First-principles data

1. MoVS<sub>4</sub> (Pmma), atomically thin sheet, thickness of 2 layers: LDA WF 6.12 eV
2. NbP (niobium monophosphide) (I4<sub>1</sub>md), (110) surface, d<sub>slab</sub> = 4.7 Å: rSCAN WF 4.73 eV
3. ZrPtGe (F-43m), (110) surface, d<sub>slab</sub> = 6.5 Å: PBE WF 4.03 eV
4. CrB-type ZrNi, (001) surface, d<sub>slab</sub> = 6.1 Å: PBE WF 3.81 eV
5. Be2Mn (P63/mmc), (10-10) surface, 10.7 Å film: PBE (remark: doubtful) WF 4.58 eV
6. CoPtSi<sub>2</sub> (Pmc2<sub>1</sub>), (010) surface, d<sub>slab</sub> = 11.8 Å: r2SCAN WF 4.72 eV
7. HfZrSe<sub>2</sub>Te<sub>2</sub> (P2/m), atomically thin sheet, thickness of 2 layers: HSE06 WF 4.97 eV
8. LaCuSbO (P4/nmm), (100) surface, d<sub>slab</sub> = 8.2 Å: PBE WF 2.89 eV
9. InS (indium(II) sulfide), Sb-on-S substitution (SbS) in a sheet, 25% Sb substitution: revPBE+D3(BJ) (remark: doubtful) WF 6.02 eV
10. PtCu<sub>5</sub> (P-3m1), (10-10) surface, d<sub>slab</sub> = 6.8 Å: PBE WF 4.83 eV
11. La, (10-10) film, about 10 Å thick: PBE WF 3.06 eV
12. Hf<sub>6</sub>C<sub>5</sub> (C2/m), (110) surface, d<sub>slab</sub> = 9.4 Å: PBEsol WF 2.41 eV
13. Re<sub>3</sub>N (P-6m2), (11-20) surface, d<sub>slab</sub> = 7.0 Å: LDA WF 5.03 eV
14. Pt2Mo-type VNi<sub>2</sub> (Immm), (010) surface, d<sub>slab</sub> = 8.8 Å: PW91 WF 4.21 eV
15. C14 Mg2Y (P63/mmc), (10-10) surface, 5.2 Å film: r2SCAN WF 3.45 eV
16. Au<sub>3</sub>CuSn<sub>4</sub> (C2/m), (100) surface, d<sub>slab</sub> = 16.1 Å: revPBE+D3(BJ) WF 4.44 eV